DFT results

Hf4In2BN in P-3m1, Se substituting for B, 1 in 4; r²SCAN; electronic density of states near the Fermi level (within about 0.4 eV): 0.348 states/eV per atom
La₂FeNiGe₄ in #38, neutral antisite Ni on the Fe sublattice, calculated in a cell of 32 atoms; PBEsol (remark: doubtful); electronic density of states near the Fermi level (within about 0.4 eV): 0.625 states/eV per atom; spin polarization near the Fermi level: -7.66 %; M_tot per cell: 1.253 μB; max. atomic spin moment m_s: 1.032 μB
Hf₃S₃Se₂Te in #156, substitutional Cl on the Te site, substitution level 1/4; HSE06+D3(BJ); electronic density of states near the Fermi level (within about 0.4 eV): 0.186 states/eV per atom
CuCo₂Te₄ in #141, neutral antisite Cu on the Co sublattice, calculated in a cell of 28 atoms; r²SCAN; electronic density of states near the Fermi level (within about 0.4 eV): 0.424 states/eV per atom
Ta₃In in #223, substitutional Cd on the In site, substitution level 1/8; HSE06; electronic density of states near the Fermi level (within about 0.4 eV): 0.960 states/eV per atom
Mg₂Ga in #157, neutral Mg vacancy defect (13-fold site), calculated in a cell of 54 atoms; r²SCAN; electronic density of states near the Fermi level (within about 0.4 eV): 0.331 states/eV per atom
FeAl₆Ge₂ in #157; PBEsol (remark: doubtful); electronic density of states near the Fermi level (within about 0.4 eV): 0.304 states/eV per atom
HgCr₂Se₄ in #227, neutral Se vacancy defect, calculated in a cell of 28 atoms; r²SCAN; electronic density of states near the Fermi level (within about 0.4 eV): 0.087 states/eV per atom; spin polarization near the Fermi level: 88.10 %; M_tot per cell: 24 μB; max. atomic spin moment m_s: 3.129 μB
ZrTi2TaN in P4/mmm; HSE06; electronic density of states near the Fermi level (within about 0.4 eV): 0.497 states/eV per atom
ScVF6 in Fm-3m, neutral F vacancy, 32-atom cell; PBEsol; electronic density of states near the Fermi level (within about 0.4 eV): 0.454 states/eV per atom; spin polarization near the Fermi level: 100 %; M_tot per cell: 9 μB; max. atomic spin moment m_s: 1.867 μB
AlSb in #63; LDA; electronic density of states near the Fermi level (within about 0.4 eV): 0.305 states/eV per atom
TaZn₂Al₅ in #12, substitutional vanadium on the Ta site, substitution level 1/4; PBEsol; electronic density of states near the Fermi level (within about 0.4 eV): 0.400 states/eV per atom